Compound & Symmetry & Method & Result \\
\hline
Cu2Ge2SiAs4 & I-4m2 & a learned potential, Reuss's bound at 300 K, on a structure that the potential relaxed and DFT didn't & Reuss bulk modulus at 300 K by a learned potential 76.8 GPa \\
TcO3F & P-421m & HSE & calculated band gap 3.57 eV \\
Ba2TiO4 & Fmm2 & r2SCAN, for one domain at 0 K & size of the longitudinal piezoelectric coefficient d along c 27.8 pC/N \\
MoWS₄ & No. 187 & r2SCAN+D4 & magnetic moment 0.00 μB/atom \\
RuCa₂H₆ & No. 225 & r2SCAN+rVV10 & magnetic moment 0.00 μB/atom \\
CsNbB2O6 & Cm & r²SCAN & formation energy -2.71 eV/atom \\
SrCaSi & Pnma & r2SCAN+rVV10 & magnetic moment 0.00 μB/atom \\
Cs₃P₇ & No. 76 & HSE & calculated least direct gap 3.14 eV \\